Computed values

* monoclinic AuCsSe3 [C2/c, no. 15]: DFT-HSE06 calculated band gap 2.22 eV
* monoclinic CSe5Y6(0 1 0) slab [C2/m, no. 12], 17.8 Å film: DFT-HSE06 calculated band gap 0.00 eV
* Zn6S5Te [C2], (100) surface, 17.4 Å film: DFT-PBEsol calculated band gap 1.80 eV
* monoclinic CeP2Rh2Y [Pc, no. 7]: DFT-HSE06 calculated band gap 0.00 eV
* Y5Sc4In4 [I4/m]: vdW-DF3-opt1 calculated band gap 0.00 eV
* triclinic S2SeTe3Zr3 [P1, no. 1]: HSE06+D3(BJ) calculated band gap 0.41 eV
* orthorhombic CdSb2Sr2 [Cmc21, no. 36]: HSE12 calculated band gap 1.42 eV
* tetragonal AlAs3B2(1 0 0) slab [I-4m2, no. 119], 7.1 Å film: rSCAN calculated band gap 0.00 eV
* Ga4AlN2P3 [R3m]: HSE12s calculated band gap 0.00 eV
* monoclinic CdMgTe3Zn [C2, no. 5]: DFT-HSE06 calculated band gap 2.24 eV
* monoclinic GaIn3PSb3(0 1 0) slab [Cm, no. 8], 6.6 Å film: DFT-PBEsol calculated band gap 0.20 eV
* ZrNbTa2SiGe [Imm2]: AM05 calculated band gap 0.00 eV
* orthorhombic MoNbW2(0 1 0) slab [Immm, no. 71], 4.5 Å film: DFT-HSE06 calculated band gap 0.00 eV
* orthorhombic S2SnSr [Pmn21, no. 31]: HSE12 calculated band gap 1.04 eV
* monoclinic S4SeSn4Te3 [Pm, no. 6]: rev-vdW-DF2 calculated band gap 0.00 eV
* Sn4SbP2 [R-3m], (10-11) surface, 7.0 Å film: DFT-HSE06 calculated band gap 0.00 eV
* AsCSb2Zr4, (11-20) thin film, about 7 Å thick: DFT (LDA) calculated band gap 0.00 eV
* tetragonal Cd2OTe [I-42d, no. 122]: N12-SX calculated band gap 0.50 eV
* orthorhombic Ga6HfTi5(0 0 1) slab [Immm, no. 71], 11.9 Å film: DFT-PBEsol calculated band gap 0.00 eV
* orthorhombic Ag5MgPd6(0 1 0) slab [Cmmm, no. 65], 12.0 Å film: DFT-r2SCAN calculated band gap 0.00 eV
* monoclinic barium azide [P21/m, no. 11]: DFT-HSE06 calculated band gap 5.12 eV
* NaGaO2, (010) film, about 7 Å thick, with Cu for the outermost Na: DFT-HSE06 calculated band gap 3.22 eV
* orthorhombic AlAsInSb(1 1 0) slab [Pmn21, no. 31], 3.7 Å film: DFT-HSE06 calculated band gap 2.27 eV
* orthorhombic AlBa3InO6 [Cmcm, no. 63]: DFT-HSE06 calculated band gap 2.61 eV
* orthorhombic IrNiY2 [Amm2, no. 38]: HSE12 calculated band gap 0.00 eV
* monoclinic MnSe4Sn [P2/m, no. 10], 2D slab, 2 layers: PBEsol+DMFT calculated band gap 0.00 eV
* orthorhombic Cl8FH3La4 [Imm2, no. 44]: DD-r2SCANH+SOC calculated band gap 6.92 eV
* rhombohedral BiSn3Te4(10-10) slab [R-3m, no. 166], 6.6 Å film: SOGGA calculated band gap 0.00 eV
* monoclinic Hf3Pt2Se10 [C2/m, no. 12], 2D slab, 2 layers: r2SCAN+D3(BJ)+SOC calculated band gap 0.75 eV
* monoclinic Hf3S4Se6Ti2 [Cm, no. 8], 2D slab, 1 layer: DFT-r2SCAN calculated band gap 0.40 eV
* monoclinic Cs2STe2Zn2(1 1 0) slab [C2/m, no. 12], 12.4 Å film: HISS+SOC calculated band gap 3.10 eV
* triclinic Se4SnV [P-1, no. 2]: HISS calculated band gap 0.00 eV